Calculated properties

At the AFQMC on cohesion (with the RPA's size correction) level, Rb3AsS4 in I-43m shows a cohesive energy by AFQMC of 3.21 eV per atom and a share of the cohesive energy that comes from correlation of 43 %.
At the AFQMC on cohesion (with the RPA's size correction) level, beta-PbF2 shows a cohesive energy by AFQMC of 4.181 eV per atom and a share of the cohesive energy that comes from correlation of 40 %. When PbF2 (phase not stated) is measured, the cohesive energy is 3.51 eV per atom (heats of formation).
According to AFQMC on cohesion (with the RPA's size correction), paratellurite (TeO2) has a cohesive energy by AFQMC of 3.66 eV per atom and a share of the cohesive energy that comes from correlation of 68 %. As measured, it has a cohesive energy of 3.57 eV per atom (heats of formation).
At the AFQMC on cohesion (with the RPA's size correction) level, Ag2MgSnS4 in P-42m shows a cohesive energy by AFQMC of 3.517 eV per atom and a share of the cohesive energy that comes from correlation of 42 %.
According to AFQMC on cohesion (with the RPA's size correction), monoclinic AlNbO4 in C2/m has a cohesive energy by AFQMC of 6.61 eV per atom.
According to AFQMC on cohesion (with the RPA's size correction), cubic BaSnO3 in Pm-3m has a cohesive energy by AFQMC of 5.22 eV per atom and a share of the cohesive energy that comes from correlation of 41.3 %.
According to AFQMC on cohesion (with the RPA's size correction), RbSnS3 in P-1 has a cohesive energy by AFQMC of 3.487 eV per atom and a share of the cohesive energy that comes from correlation of 45 %.
At the AFQMC on cohesion (with the RPA's size correction) level, ZnAl2Se2S2 in C2 shows a cohesive energy by AFQMC of 3.96 eV per atom and a share of the cohesive energy that comes from correlation of 35 %.
According to AFQMC on cohesion (with the RPA's size correction), Te2O5 in P21 has a cohesive energy by AFQMC of 3.603 eV per atom and a share of the cohesive energy that comes from correlation of 69 %.
According to AFQMC on cohesion (with the RPA's size correction), Mg2SnSiP4 in I-4 has a cohesive energy by AFQMC of 3.643 eV per atom and a share of the cohesive energy that comes from correlation of 44 %.
According to AFQMC on cohesion (with the RPA's size correction), wurtzite-derived MgGeN2 has a cohesive energy by AFQMC of 4.58 eV per atom and a share of the cohesive energy that comes from correlation of 45 %.
At the AFQMC on cohesion (with the RPA's size correction) level, Sr4SbAsO in I4mm shows a cohesive energy by AFQMC of 3.95 eV per atom and a share of the cohesive energy that comes from correlation of 38 %.
According to AFQMC on cohesion (with the RPA's size correction), PbZrO4 in I41/a has a cohesive energy by AFQMC of 5.805 eV per atom and a share of the cohesive energy that comes from correlation of 43 %.
At the AFQMC on cohesion (with the RPA's size correction) level, pseudobrookite-type Sc2TiO5 shows a cohesive energy by AFQMC of 6.866 eV per atom and a share of the cohesive energy that comes from correlation of 33 %.
At the AFQMC on cohesion (with the RPA's size correction) level, PbSnO4 in I-4 shows a cohesive energy by AFQMC of 4.039 eV per atom and a share of the cohesive energy that comes from correlation of 57 %.
At the AFQMC on cohesion (with the RPA's size correction) level, CaAl2Se2S2 in Ama2 shows a cohesive energy by AFQMC of 4.442 eV per atom and a share of the cohesive energy that comes from correlation of 32 %.